First-principles data

compound; symmetry; theory; ΔH_mix relative to Ca₅P₈ (C2/m) and Ca₅As₈ (C2/m) [meV per atom]
Ca₅As₅P₃; Cm, No. 8; optPBE-vdW; -3.645